Calculated properties

## chalcopyrite MgSiP2, (116) slab
r²SCAN results
γ_surf: 1.05 J/m2

## tetragonal Zr-Ir compound Zr2Ir (I4/mcm, #140), (211) slab
r²SCAN results
γ_surf: 1.89 J/m2

## orthorhombic Cu2SiSe3 (Cmc2_1, #36), (110) slab
r²SCAN+rVV10 results
γ_surf: 0.48 J/m2

## cubic strontium yttrium palladium boride (SrYPd6B) (F-43m, #216), (311) slab
r²SCAN results
γ_surf: 1.39 J/m2

## rhombohedral CaFe2Sb2P6O24 (R-3, #148), (2-1-16) slab
r²SCAN+U results
γ_surf: 1.09 J/m2

## hexagonal iron gallium silicide (Fe3GaSi2) (P6/mmm, #191), (20-21) slab
r²SCAN results
γ_surf: 1.95 J/m2

## cubic bismuth magnesium sulfide (Bi2MgS4) (Fd-3m, #227), (211) slab
r²SCAN results
γ_surf: 0.37 J/m2

## rhombohedral aluminum zirconium telluride (Al2ZrTe4) (R3m, #160), (0001) slab
r²SCAN+rVV10 results
γ_surf: 0.13 J/m2

## monoclinic Pd21IrGe8Te6 (Cm, #8), (001) slab
r²SCAN results
γ_surf: 0.47 J/m2

## AgZn23O24 (C2/m), (20-1) surface
r²SCAN results
γ_surf: 0.89 J/m2

## Mo2GaN (P63/mmc), (10-13) surface
GGA-PBEsol results
γ_surf: 1.65 J/m2

## monoclinic cobalt nickel silicide (CoNi3Si4) (P2_1/m, #11), (011) slab, non-spin-polarized
r²SCAN results
γ_surf: 2.06 J/m2

## cubic V2HfO7 (Pa-3, #205), (100) slab
r²SCAN results
γ_surf: 0.56 J/m2

## tetragonal tantalum rhenium phosphide (Ta2ReP) (I-42m, #121), (110) slab
r²SCAN+rVV10 results
γ_surf: 1.51 J/m2

## monoclinic lithium lutetium copper selenide (LiLu2CuSe4) (Pm, #6), (001) slab
r²SCAN+rVV10 results
γ_surf: 0.42 J/m2

## hexagonal CuBa4AsS3 (P6_3/mmc, #194), (21-30) slab
r²SCAN results
γ_surf: 0.72 J/m2

## tetragonal scandium tantalum nitride (Sc2TaN2) (P4/nmm, #129), (110) slab
r²SCAN results
γ_surf: 1.59 J/m2

## La2Pd6Si (R-3m), (20-25) surface
r²SCAN results
remark: perhaps lowered by a distortion
γ_surf: 1.24 J/m2

## monoclinic chromium ruthenium oxide (Cr3RuO6) (C2, #5), (100) slab
r²SCAN results
γ_surf: 1.77 J/m2

## trigonal rhodium platinum antimonide (RhPt3Sb4) (P-3m1, #164), (10-11) slab
r²SCAN results
γ_surf: 0.76 J/m2

## trigonal AlGa5Sb5As (P3m1, #156), (10-11) slab
r²SCAN+rVV10 results
γ_surf: 0.78 J/m2

## tetragonal V2Ba4O8Te (I-42d, #122), (112) slab
r²SCAN results
remark: perhaps lowered by a distortion
γ_surf: 0.54 J/m2

## rhombohedral sodium aluminum tin phosphide (NaAlSnP2) (R3m, #160), (0001) slab
r²SCAN+rVV10 results
remark: may be polar
γ_surf: 0.61 J/m2

## YZr3N4 (P63/mmc), (10-12) surface
r²SCAN results
γ_surf: 1.99 J/m2